- MgSO4 (Pnma), O vacancy, site 8d at 0.12 0.07 0.34: r²SCAN with HSE06 band edges (remark: further charges may be stable) (+2/0) CTL above the VBM 1.91 eV, (+2/0) CTL below the CBM 5.93 eV
- SnGeTe2 (Pnma), (001) face, outermost layer Sn, subsurface Te, from the bulk band edges: r²SCAN+rVV10 ionisation energy 4.50 eV
- Sn3O4 (P42/mbc), O vacancy, site 8g at 0.33 0.83 0.25: r²SCAN with HSE06 band edges (remark: further charges may be stable) (+2/+1) CTL above the VBM 0.54 eV, (+2/+1) CTL below the CBM 1.81 eV, (+1/0) CTL above the VBM 0.66 eV, (+1/0) CTL below the CBM 1.69 eV, (0/-1) CTL above the VBM 1.99 eV, (0/-1) CTL below the CBM 0.36 eV
- C14H8Cu2N6O (C2/c), substitutional fluorine impurity at the oxygen site: r²SCAN+rVV10 with HSE06 band edges unpaired-spin count for q = 0 1, unpaired-spin count for q = -1 0.00
- CuAu-type InGaAs2, substitutional zinc impurity at the gallium site next to a substitutional beryllium impurity at the gallium site, compositionally ordered alloy: HSE06 M_tot (q = -2) 0 μ_B
- CaNb2O3(PO4)2 (C2/c), (100) face, outermost layer half a plane of CaO, subsurface O: r2SCAN mean in-plane tensile surface stress -0.1 N/m
- Pd2Ge0.476As0.524 (P-62m), random-alloy phase: r2SCAN alloy formation energy relative to the end members -9.1 meV atom⁻¹, alloy interaction parameter -0.109 eV per shared site, D_calc 10.37 g cm⁻³, excess volume relative to Vegard's law -0.4 %
- Dion–Jacobson layered perovskite CsBa2Ta3O10, substitutional strontium impurity at the cesium site, growth conditions giving the lowest defect formation energy: r²SCAN with HSE06 band edges energy of defect formation with the Fermi level at the gap centre -0.94 eV
- BaGa2Si2O8 (C2/c), (110) surface, ending in O over Si, from the bulk band edges: HSE06 ionisation energy 8.56 eV
- Sr2MnWO6 (P21/c), (001) surface, ending in 2 O over MnW, from the bulk band edges: HSE06 E_vac − E_CBM 2.74 eV
- Cu2CdSnTe2S2 (Fmm2), substitutional magnesium impurity at the copper site: HSE06 (+1/0) CTL above the VBM 0.56 eV, (+1/0) CTL below the CBM 0.00 eV
- ErAgPb (P-62m), (10-10) face, outermost layer Pb, subsurface Er and, on the other side, outermost layer Ag, subsurface ErAgPb: r2SCAN mean surface energy γ 1.09 J/m², mean tensile surface stress averaged over in-plane directions 0.7 N/m